Calculated properties

rev-vdW-DF2 predicts that the surface reaction Mo(CO)2_ads → Mo(CO)_ads + CO_ads over Mo(110) (remark: this method puts whole depositions too far uphill) has a reaction energy with each species adsorbed separately of 0.50 eV.

RPBE//rev-vdW-DF2 predicts that the surface reaction Ti(CH3)Cl3* + AlH3* → Ti(CH3)Cl2* + AlH3Cl* on the Al-terminated γ-TiAl(110) surface (remark: this method puts whole depositions too far uphill; a bond is so stretched that an adsorbate may be little more than its pieces; may include the slab's own magnetism) has a reaction energy with each species adsorbed separately of -0.33 eV.

r2SCAN+rVV10//rev-vdW-DF2 predicts that the SiH2N(CH3)2* → N(CH3)2* + SiH2* reaction on silicon-terminated PtSi(011) (axes b < a < c) (remark: not checked against measurements) has a reaction energy with each species adsorbed separately of 0.06 eV.

RPBE//rev-vdW-DF2 predicts that the decomposition of surface-bound CH2CH2CCCHCHC to surface-bound CHCH2CCCHCHC and hydrogen adatom on Ir(211) (remark: not checked against measurements) has a reaction energy with each species adsorbed separately of -0.32 eV.

HSE06-D3(BJ)//r2SCAN+rVV10 with a ωB97M-V cluster correction predicts that the etch step (*O)SiCl3 + HCl(g) + H2O(g) → *OH + H2O(g) + SiCl4(g) (HCl breaking the last Si-O back bond, with H2O as the proton's relay; once the site has reacted with 1 HCl) on α-quartz SiO2(0001) surface with 9.7 geminal OH groups per nm² (1.44 nm² cell) (remark: not checked against measurements) has a ΣE(isolated products) − ΣE(isolated reactants) of 0.12 eV, a reaction energy ΔE_r (free reactants to adsorbed products, desorption excluded) of -0.56 eV and an energy cost of releasing both volatile products from the surface into the gas phase of 0.68 eV.

HSE06-D3(BJ)//r2SCAN+rVV10 gives the reaction Ru(tmm)(CO)3 → Ru(tmm)(CO)2* + CO (Ru(tmm)(CO)3 = tricarbonyl(trimethylenemethane)ruthenium) at a full inhibitor layer of bis(dimethylamino)dimethylsilane (bound by SiMe2(NMe2)2 + H* → SiC4H12N* + C2H7N; 1.4 per nm²), less one molecule per cell, on Cu2O(100) surface bearing 5.6 bridging OH groups per nm², representing the native oxide of copper (1.43 nm² cell) (remark: not checked against measurements) an E(adsorbed products) − E(separated reactants) of 0.14 eV and a ΔE_r for non-interacting reactants going to non-interacting products of 0.32 eV.

r2SCAN+rVV10 gives the reaction MoF6 → MoF5* + F* (opening one of the surface's Si-N bonds) on β-Si3N4(0001) with 6.0 OH and 6.0 NH per nm² (1.50 nm² cell) (remark: not checked against measurements; other bonds change too; the slab has a lower form) an E(adsorbed products) − E(separated reactants) of 0.74 eV.

optB88-vdW//r2SCAN+rVV10 gives the reaction Ru(tmm)(CO)3 → Ru(tmm)(CO)2* + CO* (Ru(tmm)(CO)3 = tricarbonyl(trimethylenemethane)ruthenium) at a full inhibitor layer of benzenethiol (bound by PhSH → C6H5S* + ½ H2; 5.4 per nm²), less one molecule per cell, on pristine Cu(111) (1.48 nm² cell) (remark: not checked against measurements; the inhibitors move aside, over an unknown barrier) an E(adsorbed products) − E(separated reactants) of 3.45 eV.

r2SCAN+rVV10 gives the reaction Si-H + H2O → Si-OH + H2 of one molecule with one Si-H bond in hydrogenated amorphous silicon, with 10% H (modelled as H12Si108) (at one 1.5 Å bond picked for a low product, with the attacked Si bonded to 1 H and 3 Si, and the leaving H to 1 Si) (remark: this method missed its lab check on reaction energies; a learned potential made the glass; some cells of the glass have a lower form) a ΔE_r (free gas + empty glass → reacted glass + free gaseous byproduct, < 0 if favorable) of -0.71 eV.

RPBE//r2SCAN+rVV10 predicts that the reaction Ge2H6(g) → Ge2H5* + H* (dissociative adsorption) at two neighbouring rebonded atoms at a step's foot (bare Si and bare Si) on clean Si(001)-(2×1) with rebonded SB steps (4.73 nm² cell) (remark: not checked against measurements; a structure isn't fully relaxed; its electronic state is in doubt; the steps were kept buckled, though a level form with spins is lower in some methods) has a reaction energy ΔE, separated reactants → product of -1.81 eV.

rev-vdW-DF2 gives the dissociation of adsorbed SiH into adsorbed H and Si on the Ni/Si-terminated NiSi(111) surface (remark: not checked against measurements) a reaction energy with each species adsorbed separately of -0.28 eV.

rev-vdW-DF2 gives the decomposition of surface-bound WCl5 to surface-bound WCl4 and chlorine adatom on W(110) (remark: this method puts whole depositions too far uphill) a reaction energy with each species adsorbed separately of -0.87 eV.

r2SCAN+rVV10//rev-vdW-DF2 gives the loss of one I atom from adsorbed SiI2 to the Co/Si-terminated CoSi(100) surface, leaving SiI* and I* (remark: not checked against measurements; the slab's lower magnetic state isn't used) a reaction energy with each species adsorbed separately of 0.06 eV.

rev-vdW-DF2 gives SiI2OC(CH3)(CHC(CH3)(O))_ad → acac_ad + SiI2_ad on RuSi(110) (CsCl prototype, Ru/Si termination) (acac: acetylacetonate) (remark: not checked against measurements) a reaction energy with each species adsorbed separately of 0.76 eV.

r2SCAN+rVV10 gives the etch step *Ga + *OH + HBr(g) → *Ga-Br + H2O(g) (HBr turning OH into H2O) on GaAs(110), with one OH on each top Ga and one H on each top As (1.35 nm² cell) (remark: not checked against measurements; the surface is metastable, as it has a lower form) an energy change of reaction, separated reactants to products after desorption of -0.96 eV, an energy of the adsorbed products relative to the separated reactants, before desorption of -1.48 eV and a reaction energy of the product desorption step of 0.52 eV.

rev-vdW-DF2 gives Si2H6* → SiH3SiH2* + H* on Si-terminated C54-TiSi2(111) with 8.8 Br/nm² preadsorbed (1.36 nm² cell) (remark: not checked against measurements; the surface itself rearranges; the layer rearranges into a higher form than its reference, and a lower one may exist; an adsorbed state may be short-lived; the layer has a lower arrangement that the search missed; the search may have missed a lower arrangement of the layer; may include a further rebuilding of the surface; the layer is metastable) a reaction energy with each species adsorbed separately of 0.15 eV.

r2SCAN+rVV10 gives the reaction Ta(NMe2)5 → Ta(NMe2)4* + NMe2* (Ta(NMe2)5 = pentakis(dimethylamido)tantalum) at a full inhibitor layer of (dimethylamino)trimethylsilane (bound by SiMe3(NMe2) → SiC5H14N* + ½ H2; 1.9 per nm²), less one molecule per cell, on pristine Ru(0001) (1.57 nm² cell) (remark: not checked against measurements) an E(adsorbed products) − E(separated reactants) of -1.25 eV.

RPBE//rev-vdW-DF2 predicts that the reaction CH2CHCCH* → CHCHCCH* + H* on Si-terminated hexagonal MoSi2(10-11) (remark: not checked against measurements) has a reaction energy with each species adsorbed separately of 0.26 eV.

RPBE//rev-vdW-DF2 predicts that the reaction Al(N(CH3)2)(EtCp)* → Al(EtCp)* + N(CH3)2* on Al/Ir-terminated IrAl(110) (remark: this method puts whole depositions too far uphill) has a reaction energy with each species adsorbed separately of 0.01 eV.

optB88-vdW//r2SCAN+rVV10 gives the reaction BuSH → SBu* + H* (by S-H scission; BuSH = butanethiol) on wurtzite CoO(0001) with 5.7 bridging OH per nm² (a model of cobalt's native oxide) (1.40 nm² cell) (remark: not checked against measurements; this method nearly closes the oxide's gap) a ΔE_r for forming the adsorbed products from the non-interacting reactants, with the surface annealed of -1.57 eV.

HSE06-D3(BJ)//r2SCAN+rVV10 predicts that the ligand transfer F* + Si(CH3)4 → CH3* + SiF(CH3)3, which hands CH3 to a top Al atom (originally bonded to 3 O and 3 F) on fluorinated α-Al2O3(0001) with 15.3 F/nm² (1.37 nm² cell) (remark: not checked against measurements; a surface atom is also pulled from its site; the product has a lower form) has an energy change of reaction, separated reactants to products after desorption of 2.58 eV and a reaction energy of the product desorption step of 0.86 eV.

r2SCAN+rVV10//rev-vdW-DF2 predicts that the loss of one Cl atom from adsorbed Al(CH3)Cl to the Al/Ni-terminated NiAl(110) surface, leaving Al(CH3)* and Cl* (remark: this method puts whole depositions too far uphill) has a reaction energy with each species adsorbed separately of 0.31 eV.

RPBE//rev-vdW-DF2 predicts that the decomposition of surface-bound CH3CH(CH)NC(CH3)NCH(CH2)CH3 to surface-bound CH3CH(CH)NC(CH3)NCH(CH)CH3 and hydrogen adatom on Co(0001) (remark: not checked against measurements) has a reaction energy with each species adsorbed separately of -0.14 eV.

RPBE//rev-vdW-DF2 predicts that dissociation of adsorbed SiH3 into SiH2* and H* on Si-terminated Mo5Si3(110) (remark: not checked against measurements) has a reaction energy with each species adsorbed separately of 0.01 eV.